DFT results

At the r2SCAN+rVV10 level, Cu13 Ni2 S20 Ta4 W1 (space group No. 111) (remark: the magnetic order is undecided) shows a total magnetic moment per atom of 0.03 μB/atom.
According to r2SCAN+rVV10, the zirconium vanadium sulfide ZrV2S5 (space group No. 12) (remark: the magnetic order is undecided) has a total magnetic moment per atom of 0.49 μB/atom.
According to r2SCAN meta-GGA, the magnesium cobalt germanide MgCoGe (space group No. 129) (remark: the magnetic order is undecided) has a total magnetic moment per atom of 0.00 μB/atom.
At the r2SCAN meta-GGA level, molybdenum monocarbide (MoC) (space group No. 109) shows a total magnetic moment per atom of 0.00 μB/atom.
According to r2SCAN meta-GGA, the barium indium aluminum silicide BaInAlSi (space group No. 63) has a total magnetic moment per atom of 0.00 μB/atom.
According to r2SCAN meta-GGA, the zirconium chromium germanide Zr2CrGe2 (space group No. 127) (remark: the magnetic order is undecided) has a total magnetic moment per atom of 0.00 μB/atom.
At the r2SCAN+rVV10 level, intermetallic Ag2ZnIn (space group No. 59) shows a total magnetic moment per atom of 0.00 μB/atom.
At the vdW-DF3-opt2 level, Rb2 S2 Sb1 Se2 Y1 (space group No. 166) shows a total magnetic moment per atom of 0.00 μB/atom.